First-principles data

[HSE06@PBE] 2H-silicon carbide (P6₃mc, no. 186), (101̄0) slab, 10.7 Å film, hydrogen-capped: computed band gap = 3.74 eV [experiment: bulk SiC (2H, P63mc): band gap 3.2 eV]
[DFT-PBEsol] TiCrH (Amm2, no. 38): volume = 9.7 Å³ per atom
[DFT (LDA)] corundum-type indium sulfide, (0001) slab, 11.7 Å film: ionization potential = 6.88 eV
[Stillinger-Weber (force field)] ordered CdSe₀.₂₅S₀.₇₅ (P4̄3m, no. 215): bulk modulus = 59 GPa
[DFT-PBE] Hf4Se3STe4, sheet: work function = 4.70 eV
[rev-vdW-DF2] Bi3SbTe6 (Cm): formation energy = -0.20 eV per atom
[HSE06+D3(BJ)] CsI (cesium iodide) (Fm3̄m, no. 225): computed smallest direct gap = 4.889 eV [experiment: CsI (Pm-3m): band gap 6.2 eV]
[DFT (LDA)] KRbSn₂O₃ (R3̄m, no. 166): computed band gap = 0.84 eV